When the initial uptake of tricarbonyl(1,3-cyclohexadiene)ruthenium after the inhibitor 3-hexyne (100 Pa; a full layer wherever it stays) on bare Ru(0001) versus amorphous SiO2 with 4.1 OH per nm² (precursor at 10 Pa) is calculated with transition-state theory on rev-vdW-DF2//r²SCAN+rVV10 (no better than guessing on published processes) (remark: this method missed its lab check on sticking probabilities; first steps on ideal surfaces, not a film's selectivity; one patch of a glass that a learned potential made; the limits are for a further step that takes 1 s or no time; the slab has a lower form; this approach missed its lab check on selectivity; uptake on Ru(0001) is rough; uptake on SiO2 may be too low), the lower limit of log10 of the uptake-rate ratio Ru(0001)/SiO₂ at 150 °C is -18.4, the lower limit of log10 of the uptake-rate ratio Ru(0001)/SiO₂ at 250 °C is -15.3, the lower limit of log10 of the uptake-rate ratio Ru(0001)/SiO₂ at 350 °C is -13.8, the upper end of the range of log10(rate on Ru(0001) / rate on SiO₂) for uptake at 150 °C is -9.1, the upper end of the range of log10(rate on Ru(0001) / rate on SiO₂) for uptake at 250 °C is -6.0 and the upper end of the range of log10(rate on Ru(0001) / rate on SiO₂) for uptake at 350 °C is -6.1.